DFT results

[PET-MAD-S 1.6 (machine-learned potential)] AlGeO₃ (P-31m, no. 162), under 2.5 GPa pressure: volume = 11.5 Å³/atom
[DFT (PBEsol)] HfMoGe (Pnma, no. 62), +1.5% (100) biaxial strain (remark: without LO-TO splitting): top optical phonon = 296 cm-1